single Co adatom on the Ta(110) surface alloy with 25 at.% Mo in the outermost layer by r2SCAN+rVV10 (remark: functionals disagree on its spin; the added element's arrangement is assumed) => minimum adatom–Ta distance at the TS of the lowest-barrier hop 2.41 Å, height above the topmost atom of the clean surface at the saddle point of the lowest-barrier hop 1.87 Å, Bader charge at the transition state for the most favourable hop -0.41 e, adatom spin moment magnitude (Hirshfeld) at the lowest-barrier hopping saddle point 1.87 μB
single sulfur adatom on a bare TaC(100) surface by r2SCAN+rVV10 => minimum adatom–Ta distance at the TS of the lowest-barrier hop 2.33 Å, height above the topmost atom of the clean surface at the saddle point of the lowest-barrier hop 2.17 Å, Bader charge at the transition state for the most favourable hop -0.88 e, adatom spin moment magnitude (Hirshfeld) at the lowest-barrier hopping saddle point 0.00 μB